## amorphous oxide of In and Zn in the atomic ratio 1:3, O atom (neighbours Zn at 1.92 Å (which has 3 O), Zn at 1.98 Å (4 O), In at 2.15 Å (6 O); 2.23 Å from the defect) at an O vacancy holding one H (charge -1; as H on metal; the missing O was bonded to 1 In and 3 Zn; nearest metals Zn at 1.5 Å, Zn at 1.7 Å, Zn at 1.8 Å, Zn at 2.6 Å and Zn at 2.9 Å)
r2SCAN ΔSCF results
remark: not checked against measurements; a learned potential made the glass; metals trap two of the electrons, and in HSE06 such forms are almost never as stable as charge +1; without the cell's charged background, about 0.2 eV higher per unit of positive charge
O 1s BE shift vs. mean O BE of the defect-free film: -0.71 eV

## low-density non-crystalline InGaZnO₄ (mass density 5.24 g/cm³), Ga atom (bonded to 5 O at 1.86 to 2.25 Å), defect-free, quenched sample 2
HSE06 on r2SCAN geometries results
remark: such values missed their lab check; a learned potential made the glass
NQCC C_Q for Ga-71: -11.2 MHz